Simulation summary

Q: What does rev-vdW-DF2 give for Cd4Br3Cl5 (Pm)?
A: The calculated band gap is 2.8 eV.

Q: What does WC give for tausonite (SrTiO3)?
A: The calculated band gap is 1.8 eV.
Experimentally, SrTiO3 (Pm-3m) has a band gap of 3.2 eV (bulk).

Q: What does GGA-PBEsol give for Ca4GeAs (P4/mmm)?
A: The density of states within about 0.2 eV of the Fermi energy is 0.452 states/eV per atom, the VRH shear modulus G is 24.80 GPa, the Young's modulus E in the Hill approximation is 61.82 GPa, the C11 is 72.56 GPa, the C12 is 34.45 GPa and the C13 is 15.59 GPa.

Task: estimate the GGA-PBEsol result for RbK2CuSe2 (I4/mmm).
Answer: ΔH_f -0.8 eV per atom